First-principles data

| crystal | space group | system | functional | remark | result |
|---|---|---|---|---|---|
| F₆RhSc | No. 148 | V(F) center | r2SCAN with HSE06 band edges | - | unpaired electrons (charge +1) 0.00; unpaired electrons (charge 0) 1; unpaired electrons (charge -1) 0.00 |
| YB3O6 | Ibam | Y vacancy | r2SCAN with HSE06 band edges | - | unpaired electrons (charge +1) 0.00; unpaired electrons (charge -2) 1; unpaired electrons (charge -3) 0.00 |
| delafossite YCuO2 | R-3m | Cu on Y's site | r2SCAN with HSE06 band edges | further charges may be stable | unpaired electrons (charge 0) 2; unpaired electrons (charge -1) 1; unpaired electrons (charge -2) 0.00; unpaired electrons (charge -4) 0.00 |
| κ-Al₂O₃ | - | N(O) center, at (0.02, 0.82, 0.13), Wyckoff 4a | r2SCAN with HSE06 band edges | further charges may be stable | unpaired electrons (charge 0) 1; unpaired electrons (charge -1) 0.00 |
| CsH₅N₂ | No. 62 | V(Cs) center | r2SCAN with HSE06 band edges | further charges may be stable | unpaired electrons (charge 0) 1; unpaired electrons (charge -1) 0.00 |
| O₄SrY₂ | No. 63 | N(O) center, at (0, 0, 0), Wyckoff 4a | r2SCAN with HSE06 band edges | - | unpaired electrons (charge +1) 2; unpaired electrons (charge 0) 1; unpaired electrons (charge -1) 0.00 |
| GaLu₅S₉ | No. 2 | Zr(Lu) center, 2i site at (0.36, 0.16, 0.77) | r2SCAN with HSE06 band edges | further charges may be stable | unpaired electrons (charge +1) 0.00; unpaired electrons (charge 0) 1 |
| Al₄Se₇Sn | No. 7 | V(Al) center, at (0.5, 0.07, 0.0), Wyckoff 2a | r2SCAN+rVV10 with HSE06 band edges | - | unpaired electrons (charge -1) 0.00; unpaired electrons (charge -2) 1; unpaired electrons (charge -3) 0.00 |